First-principles data

Compound; Space group; System; lab value; Theory; Remark; Result
GeSnS2Se2; -; isolated sheet; -; PBEsol; doubtful: the gap is so narrow that the bands may be inverted; hole conductivity effective mass (directional harmonic mean) 0.344 m_0
Cu2PbO2; C2/c, #15; -0.75% biaxial strain in the (001) plane; -; revPBE+D3(BJ); doubtful; hole conductivity effective mass (directional harmonic mean) 1.759 m_0
Sc3In2N5; C2/m; +1% uniaxial strain along [001]; -; PBE; doubtful: the differences between the cells may be largely numerical noise or rounding; hole conductivity effective mass (directional harmonic mean) 0.505 m_0
BaCaTi2O6; P4/mmm, #123; -; -; LAK; doubtful; hole conductivity effective mass (directional harmonic mean) 1.228 m_0
Pb2ZrTiO6; R3m; -; -; vdW-DF-C09; -; hole conductivity effective mass (directional harmonic mean) 0.646 m_0
CuBiCl4; C2/m, #12; -; -; PBE+D3(BJ); doubtful; hole conductivity effective mass (directional harmonic mean) 2.345 m_0
CsKPdF6; F-43m; -; -; LDA; doubtful; hole conductivity effective mass (directional harmonic mean) 4.211 m_0
Ge2SbScTe5; P3m1; -; -; rev-vdW-DF2; -; hole conductivity effective mass (directional harmonic mean) 0.121 m_0
Hf3Si3N8; P-6, #174; -; -; mBJ; doubtful; hole conductivity effective mass (directional harmonic mean) 3.572 m_0
Cs2HgS2O6; R-3m, #166; -; -; revPBE; doubtful: it relaxed to a cell whose proportions differ from the given one's by over 8%; hole conductivity effective mass (directional harmonic mean) 8.890 m_0
ZrGeSi2O8; C2/m; at 2 GPa; -; PBEsol; -; hole conductivity effective mass (directional harmonic mean) 1.484 m_0
LaScF6; P-3m1, #164; -; -; PBEsol; doubtful; hole conductivity effective mass (directional harmonic mean) 1.676 m_0
CdHgTe2; P3m1, #156; -; -; r2SCAN; doubtful: the gap is so narrow that the bands may be inverted; hole conductivity effective mass (directional harmonic mean) 0.087 m_0
Sr2HfTiO6; Amm2, #38; -1.5% biaxial strain in the (001) plane; -; BLYP+U; doubtful; hole conductivity effective mass (directional harmonic mean) 1.530 m_0
α-elemental boron; -; -1.6% biaxial strain in the (10-10) plane; unstrained B (β-rhombohedral, R-3m): hole mass = 1.8 m_e; LDA; -; hole conductivity effective mass (directional harmonic mean) 0.281 m_0
tetragonal BaO2; I4/mmm; +1% uniaxial strain along [100]; -; optB88-vdW; -; "hole conductivity effective mass (directional harmonic mean) 3.022 m_0; energy difference ΔE with respect to the unstrained lattice 0.546 meV/atom; σ (uniaxial, tension positive) 1.007 GPa"
thortveitite (scandium pyrosilicate); -; +2% biaxial strain in the (001) plane; -; PBEsol; doubtful; hole conductivity effective mass (directional harmonic mean) 1.998 m_0
HfTi3N4Cl4; Cmm2, #35; -; -; LDA; -; hole conductivity effective mass (directional harmonic mean) 0.345 m_0
MgHgSe2; Pm, #6; -0.5% biaxial strain in the (001) plane; -; PBEsol; -; "hole conductivity effective mass (directional harmonic mean) 0.197 m_0; energy difference ΔE with respect to the unstrained lattice 0.329 meV/atom; mean in-plane stress σ_∥ (positive = tensile) -0.366 GPa"
In2Ga2SSe3; P3m1, #156; +2% biaxial strain in the (0001) plane; -; PBEsol; doubtful: the gap is so narrow that the bands may be inverted; hole conductivity effective mass (directional harmonic mean) 0.276 m_0
Ti3Si3N8; R-3m; -; -; PBE; -; hole conductivity effective mass (directional harmonic mean) 0.699 m_0
SiGe; Cm, #8; +1.2% uniaxial strain along [010]; -; LDA; -; hole conductivity effective mass (directional harmonic mean) 0.141 m_0
SbNbO4; Cmmm; -; -; PBEsol; -; hole conductivity effective mass (directional harmonic mean) 0.982 m_0
Li2HOI; Pnma; -; -; PBEsol; doubtful; hole conductivity effective mass (directional harmonic mean) 2.242 m_0
KLaSn2O6; Pmm2, #25; -; -; PBEsol; doubtful; hole conductivity effective mass (directional harmonic mean) 1.958 m_0
WMoO6; Pmm2; -; -; r2SCAN; doubtful; hole conductivity effective mass (directional harmonic mean) 1.633 m_0
In3Ga2AlP6; Cm, #8; -; -; PBEsol+D3(BJ); -; hole conductivity effective mass (directional harmonic mean) 0.191 m_0
LaLuCO; R3m, #160; -; -; PBE; doubtful: the gap is so narrow that the bands may be inverted; hole conductivity effective mass (directional harmonic mean) 0.632 m_0
KScCd2F8; Cm, #8; on the lattice of KScZn2F8; -; PBE; doubtful; hole conductivity effective mass (directional harmonic mean) 8.297 m_0
cubic perovskite cesium trichlorostannate; -; -; -; RPBE; -; "hole conductivity effective mass (directional harmonic mean) 0.155 m_0; modulus of rigidity (Hill average) 9.31 GPa; E_Hill 24.07 GPa; C11 40.01 GPa; C12 9.04 GPa"
SnSi4C5; Cm, #8; -1% uniaxial strain along [010]; -; PBEsol; -; "hole conductivity effective mass (directional harmonic mean) 0.612 m_0; energy difference ΔE with respect to the unstrained lattice 1.475 meV/atom; σ (uniaxial, tension positive) -4.133 GPa"
Ge2Si; I-4m2; -2% biaxial strain in the (110) plane; -; r2SCAN; -; "hole conductivity effective mass (directional harmonic mean) 0.136 m_0; energy difference ΔE with respect to the unstrained lattice 9.388 meV/atom; mean in-plane stress σ_∥ (positive = tensile) -3.402 GPa"